DFT results

According to PBEsol, rhombohedral Sc2CdCs4Cl12 (space group R-3m) has an E_f of -2.0 eV atom⁻¹.
At the MACE-MPA-0 (machine-learned potential) level, orthorhombic PtCu4Co2Mn (space group Fmm2) shows an E_f of 0.0 eV atom⁻¹.